Simulation summary

formula & space group & system & functional & remark & result \\
\hline
triclinic AgCN₄H₄ & P-1 & neutral H-site vacancy (V_H) (site 4 of 4), 40 atoms per supercell & rVV10 & doubtful: differences from other cells or methods may come from unequal k-meshes, smearings or other settings & maximum atom-resolved spin moment 0.188 μ_B \\
monoclinic Zr₃TiCo₄Ge₄ & Cm & - & r²SCAN & - & enthalpy of formation -0.57 eV per atom \\
monoclinic Pd₂AuSn₄(110) slab & C2/m & 7.5 Å slab & vdW-DF-cx & doubtful & D(E) averaged from about 0.2 eV below to about 0.2 eV above E_F 0.502 states/eV per atom \\
orthorhombic CoPd₂(001) slab & Immm & 12.1 Å slab & GGA-PBEsol & - & surface energy γ 2.08 J/m2 \\
VSn3S3Se5 & Pm & sheet, 2 layers & HSE06+D3(BJ) & doubtful & ionization potential 6.16 eV \\
monoclinic ordered Mg₀.₅Zn₁.₅Rh(010) slab & P2₁/m & 4.0 Å slab & r²SCAN & doubtful & D(E) averaged from about 0.2 eV below to about 0.2 eV above E_F 0.452 states/eV per atom \\
orthorhombic MoVS₃Se & Pmm2 & neutral S-site vacancy (v_S) (site 2 of 3), 24 atoms per supercell & mBEEF & - & D(E) averaged from about 0.4 eV below to about 0.4 eV above E_F 0.399 states/eV per atom \\
trigonal AuPd₂InSn₂(10-10) slab & P-3m1 & 15.9 Å slab & optB88-vdW & - & D(E) averaged from about 0.2 eV below to about 0.2 eV above E_F 0.481 states/eV per atom \\
tetragonal RuAl₂ & I4/mmm & Ru-site Ta (Ta_Ru), 1/9 substitution & r²SCAN+rVV10 & - & ΔE_sub 3.16 eV \\
MgC2 & P42/mnm & Ta substituting for Mg, 1 in 16 & r²SCAN & doubtful: the result may have an error that comes from the set-up or the analysis & maximum atom-resolved spin moment 0.392 μ_B \\
MAX-phase V₂GaC & - & - & HSEsol+SOC & - & D(E) averaged from about 0.4 eV below to about 0.4 eV above E_F 0.411 states/eV per atom \\
monoclinic PbSnSSe & Cm & - & PET-OMat-S (machine-learned potential) & - & Hill shear modulus 11.14 GPa; Young's modulus E in the Hill approximation 28.13 GPa; ν_H 0.263; polycrystalline P-wave velocity 2.323 km s⁻¹; polycrystalline shear wave velocity 1.318 km s⁻¹; θ_D from elastic constants 143.2 K \\
tetragonal MnFe₄Ni₅(110) slab & P4/m & 7.8 Å slab & r²SCAN & - & D(E) averaged from about 0.2 eV below to about 0.2 eV above E_F 0.594 states/eV per atom; spin polarization near the Fermi level -55.06 %; maximum atom-resolved spin moment 3.653 μ_B \\
beta-Nb2C & P-31m & B substituting for C (site 2 of 2), 1 in 9 & r²SCAN & - & ΔE_sub 0.97 eV \\
rhombohedral YPt₂Al & R-3m & - & HSEsol & - & D(E) averaged from about 0.2 eV below to about 0.2 eV above E_F 0.420 states/eV per atom; average v_F 7.366 10⁵ m/s \\
tetragonal NbMn₄P₂(100) slab & P4₂/mnm & 13.4 Å slab & GGA-PBEsol & doubtful & D(E) averaged from about 0.2 eV below to about 0.2 eV above E_F 0.866 states/eV per atom; spin polarization near the Fermi level -4.91 %; maximum atom-resolved spin moment 3.162 μ_B \\